Computed values

Stillinger-Weber (force field) predicts that Cd₂HgTe₃ (space group Cmc2₁) has an average volume per atom of 34 A^3/atom.